With r²SCAN+rVV10, we obtain for the (112) surface of CuAu3Te4 (C2/m) (remark: perhaps lowered by a distortion) a surface formation energy of 0.27 J m-2.